Simulation summary

When Co2Fe7 (No. 164) (+1.5% (0001) biaxial strain) is calculated with optPBE-vdW, the density of electronic states g(E) within roughly 0.2 eV on either side of the Fermi level is 0.530 states/eV per atom, the near-E_F spin polarization is -13.53 %, the maximum local spin moment is 2.619 Bohr magnetons, the strain energy per atom is 5.689 meV per atom and the average in-plane stress (tensile positive) is 5.380 GPa.
We ran r2SCAN+rVV10 on FePdB2 (Imma) and found that its density of electronic states g(E) within roughly 0.2 eV on either side of the Fermi level is 0.384 states/eV per atom, its near-E_F spin polarization is -42.74 % and its maximum local spin moment is 1.300 Bohr magnetons.
We ran DFT (PBEsol) on In3Ni5 (No. 65) (-0.8% (010) biaxial strain) and found that its density of electronic states g(E) within roughly 0.2 eV on either side of the Fermi level is 0.578 states/eV per atom, its strain energy per atom is 1.126 meV per atom and its average in-plane stress (tensile positive) is -1.671 GPa.
We ran OFR2 on N3YZr2 (No. 139) and found that its density of electronic states g(E) within roughly 0.2 eV on either side of the Fermi level is 0.268 states/eV per atom.
When GeSiSn2 (No. 166) is calculated with HSE06 hybrid DFT, the density of electronic states g(E) within roughly 0.2 eV on either side of the Fermi level is 0.082 states/eV per atom.
We ran DFT-LDA on Au6BBi2 (No. 225) (remark: doubtful) and found that its density of electronic states g(E) within roughly 0.2 eV on either side of the Fermi level is 0.388 states/eV per atom.
We ran r2SCAN meta-GGA on Mg2La3Sn (Cmmm) (+2.4% uniaxial strain along [010]) and found that its density of electronic states g(E) within roughly 0.2 eV on either side of the Fermi level is 0.888 states/eV per atom, its strain energy per atom is 1.906 meV per atom and its axial stress under uniaxial loading (tensile positive) is 0.765 GPa.
When GaRh2U2 (No. 127) is calculated with HSE06 hybrid DFT, the density of electronic states g(E) within roughly 0.2 eV on either side of the Fermi level is 0.539 states/eV per atom, the near-E_F spin polarization is 9.02 % and the maximum local spin moment is 1.838 Bohr magnetons.
We ran r2SCAN meta-GGA on Al5Cu2 (No. 166) (-0.8% (0001) biaxial strain) and found that its density of electronic states g(E) within roughly 0.2 eV on either side of the Fermi level is 0.306 states/eV per atom, its strain energy per atom is 1.228 meV per atom and its average in-plane stress (tensile positive) is -1.776 GPa.
When Ta5W2 (R-3m) is calculated with rev-vdW-DF2, the density of electronic states g(E) within roughly 0.2 eV on either side of the Fermi level is 0.972 states/eV per atom.
When CGePb2 (No. 160) (uniaxial [0001] strain of +0.75%) is calculated with DFT (PBEsol), the density of electronic states g(E) within roughly 0.2 eV on either side of the Fermi level is 0.270 states/eV per atom, the mean magnitude of the group velocity on the Fermi surface is 5.650 10⁵ m/s, the strain energy per atom is 0.349 meV per atom and the axial stress under uniaxial loading (tensile positive) is 0.522 GPa.
When Al3U (No. 221) (uniaxial [001] strain of +1.5%) is calculated with TM (remark: not the ground state), the density of electronic states g(E) within roughly 0.2 eV on either side of the Fermi level is 0.986 states/eV per atom, the near-E_F spin polarization is 53.37 %, the maximum local spin moment is 2.076 Bohr magnetons, the strain energy per atom is 1.500 meV per atom and the axial stress under uniaxial loading (tensile positive) is 1.859 GPa.
When Sc2Pd2Pb (P4/mbm) (-3% biaxial strain in the (110) plane) is calculated with r2SCAN meta-GGA (remark: doubtful), the density of electronic states g(E) within roughly 0.2 eV on either side of the Fermi level is 0.399 states/eV per atom.
We ran r2SCAN meta-GGA on CN4Ta3V2 (No. 156) and found that its density of electronic states g(E) within roughly 0.2 eV on either side of the Fermi level is 0.336 states/eV per atom, its shear modulus (VRH average) is 229.6 GPa, its Young's modulus E in the Hill approximation is 560.6 GPa, its C11 is 624.6 GPa, its C12 is 193.0 GPa and its C13 is 134.2 GPa.
When Co2Si3 (No. 164) (cell parameters taken from Co2Al3) is calculated with DFT (PBEsol), the density of electronic states g(E) within roughly 0.2 eV on either side of the Fermi level is 0.377 states/eV per atom.
When MoMnCo6 (P-6m2) is calculated with N12, the density of electronic states g(E) within roughly 0.2 eV on either side of the Fermi level is 1.423 states/eV per atom, the near-E_F spin polarization is 41.81 % and the maximum local spin moment is 1.899 Bohr magnetons.
When Mg5Zn (No. 38) (+3% (100) biaxial strain) is calculated with rMS-RPBEl, the density of electronic states g(E) within roughly 0.2 eV on either side of the Fermi level is 0.334 states/eV per atom.
When L10 FeNi (No. 123) (strained +3.38% in shear between [001] and [100]) is calculated with SCAN+rVV10, the density of electronic states g(E) within roughly 0.2 eV on either side of the Fermi level is 0.574 states/eV per atom, the mean magnitude of the group velocity on the Fermi surface is 5.440 10⁵ m/s, the near-E_F spin polarization is -54.27 %, the maximum local spin moment is 2.863 Bohr magnetons, the strain energy per atom is 4.661 meV per atom and the shear stress is 4.259 GPa. As measured, unstrained Fe0.5Ni0.5 (alloy, Fm-3m) has an ordered moment of 2.54 μB (single crystal, for Fe, 300 K, disordered, neutron scattering).
We ran HSE06 hybrid DFT on Ti4GaSiC2 (P-6m2) and found that its density of electronic states g(E) within roughly 0.2 eV on either side of the Fermi level is 0.275 states/eV per atom.
We ran r2SCAN meta-GGA on Al2Cu2Pd2TiZr (No. 115) (uniaxial [001] strain of +2.25%) and found that its density of electronic states g(E) within roughly 0.2 eV on either side of the Fermi level is 0.431 states/eV per atom, its strain energy per atom is 1.832 meV per atom and its axial stress under uniaxial loading (tensile positive) is 1.574 GPa.
When GaLaNPt (No. 129) (uniaxial [100] strain of -1.2%) is calculated with r2SCAN meta-GGA, the density of electronic states g(E) within roughly 0.2 eV on either side of the Fermi level is 0.301 states/eV per atom, the strain energy per atom is 0.832 meV per atom and the axial stress under uniaxial loading (tensile positive) is -1.116 GPa.
We ran HSE06 hybrid DFT on Ni7Pt (No. 187) (+1.2% (0001) biaxial strain) (remark: doubtful: the cells may be in different spin or electronic states, so their differences needn't come from the stated change) and found that its density of electronic states g(E) within roughly 0.2 eV on either side of the Fermi level is 0.293 states/eV per atom, its near-E_F spin polarization is -28.35 % and its maximum local spin moment is 0.958 Bohr magnetons.
We ran HSE06 hybrid DFT on Y3Mg4Al2 (C2/m) and found that its density of electronic states g(E) within roughly 0.2 eV on either side of the Fermi level is 0.478 states/eV per atom.
We ran HSE06 hybrid DFT on GaMg2Zr (No. 139) and found that its density of electronic states g(E) within roughly 0.2 eV on either side of the Fermi level is 0.632 states/eV per atom, its mean magnitude of the group velocity on the Fermi surface is 4.757 10⁵ m/s, its C11 is 92.01 GPa, its C12 is 98.46 GPa, its C13 is 33.36 GPa and its C33 is 105.5 GPa.